1. bare Mo(110), reaction HexSH → C6H13* + S* + H* (in which further bonds part too; HexSH = hexanethiol), 1.12 nm² cell: r²SCAN+rVV10 (remark: crowded by its periodic images) d_TS(C–S) of the bond cleaved in the reaction 2.27 Å, lower limit of the transition-state imaginary frequency 311 1/cm